| compound | symmetry | theory | remark | computed minimum direct band gap [eV] |
|---|---|---|---|---|
| AlGa₃N₃P | Cm, #8 | rev-vdW-DF2 | doubtful: the gap is so narrow that the bands may be crossed or inverted | 0.054 |